Computed values

GGA-PBE predicts that Ta2NbTi2C5 in R3m, no. 160 (-1.5% biaxial strain in the (0001) plane) has a perpendicular strain ε⊥ along the (0001) normal of 0.963 %.
GGA-PBEsol gives ordered Hf0.6Ti0.4N in R-3m, no. 166 (-0.75% biaxial strain in the (0001) plane) a perpendicular strain ε⊥ along the (0001) normal of 0.605 %.
PBE+D3(BJ) gives MoVS4 in P-6m2 (+2% biaxial strain in the (0001) plane) a perpendicular strain ε⊥ along the (0001) normal of -0.664 %.
GGA-PBE gives NbTaLi2O6 in R3, no. 146 (+3% biaxial strain in the (0001) plane) a perpendicular strain ε⊥ along the (0001) normal of -0.617 %.
GGA-PBE gives Ni2In-type NiMnGe (-2% biaxial strain in the (0001) plane) a perpendicular strain ε⊥ along the (0001) normal of 1.119 %.
PBE+D3(BJ) predicts that In4TeSeS2 in P3m1, no. 156 (+1% biaxial strain in the (0001) plane) has a perpendicular strain ε⊥ along the (0001) normal of -0.773 %.
LDA predicts that ordered AlP0.5As0.5 in P3m1, no. 156 (+2% biaxial strain in the (0001) plane) has a perpendicular strain ε⊥ along the (0001) normal of -1.057 %.
GGA-PBE gives barium metaantimonate (BaSb2O6) in P-31m, no. 162 (+2.4% biaxial strain in the (0001) plane) a perpendicular strain ε⊥ along the (0001) normal of -2.057 %.
GGA-PBEsol predicts that Li2BiNbO6 in R3 (-1% biaxial strain in the (0001) plane) has a perpendicular strain ε⊥ along the (0001) normal of 0.690 %.
GGA-PBEsol predicts that CdHgSTe in P3m1 (-1% biaxial strain in the (0001) plane) has a perpendicular strain ε⊥ along the (0001) normal of 0.817 %.
GGA-PBEsol gives In2CS in R3m, no. 160 (-1% biaxial strain in the (0001) plane) a perpendicular strain ε⊥ along the (0001) normal of 0.533 %.
GGA-PBE gives ordered Ga0.25Al0.75Sb in R3m, no. 160 (-0.75% biaxial strain in the (0001) plane) a perpendicular strain ε⊥ along the (0001) normal of 0.373 %.
PBE+D3(BJ) gives Ga4TeSe2S in R3m, no. 160 (-2.4% biaxial strain in the (0001) plane) a perpendicular strain ε⊥ along the (0001) normal of 1.564 %.
GGA-PBE gives magnesium monosulfide (MgS) in P3m1, no. 156 (+1% biaxial strain in the (0001) plane) a perpendicular strain ε⊥ along the (0001) normal of -0.792 %.
GGA-PBEsol predicts that Mg2Zn3S4Se in R3m (+1.5% biaxial strain in the (0001) plane) has a perpendicular strain ε⊥ along the (0001) normal of -1.160 %.
GGA-PBE gives Y3InN4 in R-3m (+1.2% biaxial strain in the (0001) plane) a perpendicular strain ε⊥ along the (0001) normal of -0.628 %.